r2SCAN-D4//PBE0-D3(BJ) run on gas-phase reaction Si(NHiPr)(OMe)3 → Si(NH2)(OMe)3 + propene (remark: not checked against measurements) finished: reaction enthalpy at 298 K = 69.7 kJ/mol
ωB97M-V//ωB97X-D3(BJ) run on addition RuO4(g) + NH3(g) → RuO3(NH2)(OH)(g) (remark: not checked against measurements; a species has a lower, rearranged form) finished: enthalpy of reaction at 298 K = 95.9 kJ/mol, Gibbs free energy of reaction at 100 °C and 1 bar = 142.5 kJ/mol, Gibbs free energy of reaction at 200 °C and 1 bar = 154.9 kJ/mol, Gibbs free energy of reaction at 300 °C and 1 bar = 167.0 kJ/mol, Gibbs free energy of reaction at 400 °C and 1 bar = 178.9 kJ/mol
r2SCAN+rVV10//PBE0-D3(BJ) run on gas-phase reaction MoOI3 → MoOI2 + I (remark: not checked against measurements) finished: reaction enthalpy at 298 K = 231.2 kJ/mol
PW6B95-D3(BJ)//ωB97X-D3(BJ) run on gas-phase reaction Hf(CH3)2Cp2 + cyclo[CH2SiH2CH2SiH2] → Hf(CH2SiH2CH2SiH2CH3)(CH3)Cp2, second reactant: a molecular model of a carbosilane ring of two Si; surface modeled: a low-k organosilicate (remark: not checked against measurements) finished: enthalpy of reaction at 298 K = -106.2 kJ/mol
ωB97M-V//PBE0-D3(BJ) run on the gas-phase reaction NbH3Cp2 → NbH2Cp2 + H (remark: not checked against measurements) finished: reaction enthalpy at 298 K = 249.3 kJ/mol
ωB97M(2)//PBE0-D3(BJ) run on gas-phase reaction Ta(NEt2)5 → Ta(NHEt)(NEt2)4 + C2H4 (remark: not checked against measurements) finished: reaction enthalpy at 298 K = 68.0 kJ/mol
ωB97M-V//ωB97X-D3(BJ) run on the gas-phase ligand exchange TiCl4 + AlH3 → TiHCl3 + AlH2Cl (remark: not checked against measurements) finished: enthalpy of reaction at 298 K = -2.8 kJ/mol, Gibbs free energy of reaction at 100 °C and 1 bar = -14.3 kJ/mol, Gibbs free energy of reaction at 200 °C and 1 bar = -17.4 kJ/mol, Gibbs free energy of reaction at 300 °C and 1 bar = -20.5 kJ/mol, Gibbs free energy of reaction at 400 °C and 1 bar = -23.7 kJ/mol
ωB97M-V//PBE0-D3(BJ) run on gas-phase reaction CH3CHCCCH2 → CH3CCCCH + H2 (remark: not checked against measurements) finished: reaction enthalpy at 298 K = 135.1 kJ/mol